First-principles data

ZnSn2SSe2 (space group Cmc2_1, No. 36), using the Cd2ZnSSe2 cell parameters by HSE06 hybrid DFT => calculated bandgap energy 0.00 eV
MnZrGe (space group I4/mmm, No. 139), ε = +2.25% along [001], all other strain components zero by DFT (PBEsol) => calculated bandgap energy 0.00 eV
Pt6MoCr (space group P-6m2, No. 187) by HISS (remark: doubtful: the cells may be in different spin or electronic states, so their differences needn't come from the stated change) => volume per atom 15.0 Å³ per atom
Hg3CdS4 (space group P-43m, No. 215) by DFT (PBEsol) => formation energy per atom -0.28 eV per atom